Simulation summary

crystal & system & functional & remark & ⁷⁵As NQCC [MHz] & Voronoi atomic spin population ρ [electrons] \\
\hline
cubic gallium(III) arsenide & interstitial H, charge 0, spin 1/2, about C3v symmetry, nucleus: As with 1 H at 1.71 Å and 3 Ga at 2.42 Å, with the most spin & DD-PBE0 on HSE06 geometries & this charge is never the stable one & 76.2 & 0.305 \\